Calculated properties

[r2SCAN meta-GGA] monoclinic Ca3InSn3 (space group No. 12): average QTAIM charge of Ca = 1.36 e, average QTAIM charge of In = -0.40 e, average QTAIM charge of Sn = -1.23 e
[r2SCAN meta-GGA] monoclinic Ir2CuZn (space group No. 12): d_NN(Ir–Cu) = 2.62 Å, d_NN(Ir–Zn) = 2.62 Å